Simulation summary

According to DFT-r2SCAN, Hg5SSe3Te (R3m) has an average volume per atom of 30 Å³ per atom. According to DFT-PBEsol, AgCuIn2Se2S2 (P1) has a formation energy from the elements of -0.4 eV per atom. According to TM, Nb2Pt (I4/mcm) has a density of states N(E) averaged over approximately E_F ± 0.2 eV of 0.907 states/eV per atom. According to DFT-PBEsol, the calcium nickel arsenide CaNi2As2 (P-3m1) has an average volume per atom of 17 Å³ per atom.